Computed values

crystal; symmetry; method; remark; mixing enthalpy with respect to I-42m Na2MgSiS4 and I-42m K2MgSiS4 [meV per atom]
orthorhombic KMgNaS4Si; I222; MACE-MPA-0 (machine-learned potential); doubtful: the cell and its end members may not have kept one structure; 5.670